Calculated properties

According to r2SCAN+rVV10, CuCd2GaTe4 (I-4, #82) (remark: without LO-TO splitting) has an ω_max(Γ) of 208 cm^-1.

According to r2SCANh, Ba3Ta2O8 (R-3m, #166) has a formation energy per atom of -3.24 eV atom⁻¹.

According to a fit to the RPA's screening (on r2SCAN's bands), CdHfO3 (Pnma) has a range-separation parameter of the model dielectric function of 1.45 Å⁻¹.

According to r²SCAN, Mg2ZrO4 (C2/m) has a r2SCAN-BTE κl ∥ a at 300 K of 9.10 W m-1 K-1, a lattice thermal conductivity along the b axis at 300 K (BTE, r2SCAN) of 16.76 W m-1 K-1, a κL along c at 300 K (r2SCAN-BTE) of 12.66 W m-1 K-1, a phonon mean free path at 50% cumulative lattice thermal conductivity at 300 K (BTE, r2SCAN) of 86.1 nm, a lattice contribution to the thermal conductivity at 300 K (directional average, single isotope per element, r2SCAN + BTE) of 13.38 W m-1 K-1 and a four-phonon scattering fraction for heat-carrying modes at 300 K from the Boltzmann transport equation with r2SCAN of 9.8 %.

At the HSE level, MgAl2GeN4 (Pmn21) shows a calculated Eg^dir of 4.84 eV.

At the r2SCAN+rVV10 level, the (010) face of NaErTi2O6 (Pmn21, #31) shows a surface formation energy of 1.27 J m⁻².

According to r²SCAN, CdGeTeO6 (P312, #149) has a net spin moment of 0.00 μB per atom.

According to r2SCAN with the gap of HSE06, with independent particles, Mg2ZnO3 (P-3m1, #164) has a film extinction coefficient at 633 nm of 0.00 and a film refractive index at 633 nm of 1.81.

At the r²SCAN level, Cu4TiTe4 (P-43m, #215) shows a modulus of rigidity of 27 GPa and a tensile modulus of 70 GPa.

At the GGA-PBEsol level, TaRhP (Pnma, #62) shows a net spin moment of 0.00 μB per atom.

At the Boltzmann equation in r2SCAN+rVV10 level, Ag2CdSnTe4 (I-42m, #121) shows a fraction of the phonon thermal conductivity carried by interband tunneling at 300 K (r2SCAN BTE) of 10.00 %, an anisotropy factor κ_lat(max)/κ_lat(min) at T = 300 K from the BTE with the r2SCAN meta-GGA of 1.20, a lowest directional κL at 300 K (r2SCAN, phonon BTE) of 0.83 W m-1 K-1, a mean phonon Γ/ω at 300 K (r2SCAN BTE) of 5.10 % and an isotropic average of the lattice thermal conductivity tensor at 300 K (Boltzmann transport, r2SCAN meta-GGA) of 0.94 W m-1 K-1.

According to r2SCAN+rVV10, Mg5Te4S (I-4m2) has a formation energy per atom of -1.13 eV atom⁻¹.

At the r2SCAN+rVV10 level, chalcopyrite BeSiAs2 (I-42d, #122) shows a r2SCAN-BTE κl ∥ a at 300 K of 126.89 W m-1 K-1, a lattice thermal conductivity along the b axis at 300 K (BTE, r2SCAN) of 126.89 W m-1 K-1, a κL along c at 300 K (r2SCAN-BTE) of 129.43 W m-1 K-1, a phonon mean free path at 50% cumulative lattice thermal conductivity at 300 K (BTE, r2SCAN) of 395.2 nm, a lattice contribution to the thermal conductivity at 300 K (directional average, single isotope per element, r2SCAN + BTE) of 128.94 W m-1 K-1 and a four-phonon scattering fraction for heat-carrying modes at 300 K from the Boltzmann transport equation with r2SCAN of 13.8 %.

At the r2SCAN+U, with HSE06's ε∞ level, NaCo2(SeO4)2(OH)·H2O (Cm, #8) shows a maximum zone-center phonon frequency with LO-TO splitting of 3597 cm^-1.

At the r²SCAN level, Sc2AsTe (P63/mmc, #194) shows a volume of 22.8 Å³/atom.

At the r²SCAN level, ZrMnIr (Imma, #74) shows a modulus of rigidity of 96 GPa and a tensile modulus of 245 GPa.

According to r²SCAN, the (101) face of SmCoGe (Pnma, #62) has a surface formation energy of 1.00 J m⁻².

According to r²SCAN, Pd5B2 (C2/c, #15) has a r2SCAN electron-phonon resistivity at 300 K in the lowest-resistivity direction of 17.47 μΩ-cm, a resistivity ratio of the least conductive to the most conductive direction at the r2SCAN level of 1.32, a r2SCAN electron-phonon resistivity at 77 K in the Ziman approximation of 3.06 μΩ-cm, a r2SCAN relative temperature coefficient of the electron-phonon resistivity, d(ln ρ)/dT, at 300 K of 0.378 % per K, a τ_Drude (300 K, r2SCAN) of 14.0 fs and a r2SCAN plasma frequency of 4.26 eV.

According to DFT-LDA, the (210) face of MgB4 (Pnma, #62) has a surface formation energy of 2.06 J m⁻².

According to derived from AMSET without the carriers' screening of phonons (r2SCAN's bands fitted to HSE06's, with spin-orbit coupling), and from the phonons' Boltzmann equation (r2SCAN), Sr3P14 (P21/c, #14) has a dimensionless figure of merit at 600 K, optimised over electron concentration, with the phonon thermal conductivity scaled from 300 K of 0.916.

At the r²SCAN level, the (131) face of Fe3Al2Si4 (Cmcm, #63) (no spin) shows a WF of 4.40 eV.

At the r2SCAN+rVV10 level, the (40-1) face of Ca4In3Ge4 (C2/m, #12) shows a surface formation energy of 0.77 J m⁻².

At the Boltzmann equation in the hybrid HSE06, with Mn's mass set to 40.1 level, Ca3MnO4 (C2/m, #12) (temperature: 300, mass of: Mn, mass: 40.1) shows a mean relative phonon linewidth at 300 K (BTE, HSE06, one element's mass changed) of 4.50 %, a wave-like tunneling fraction of κL at 300 K from the HSE06 Boltzmann transport equation with one element's atomic mass altered of 12.00 %, a HSE06-BTE ratio of four-phonon to total scattering for heat-conducting modes at T = 300 K, with the mass of one atomic species altered of 19.0 % and a MFP above which phonons carry half of the heat at 300 K (HSE06 Boltzmann transport, mass of one element altered) of 9.1 nm.

According to r2SCAN, with independent particles, ZrSe5 (Cmcm, #63) has a film extinction coefficient at 365 nm of 1.09 and a film refractive index at 365 nm of 2.39.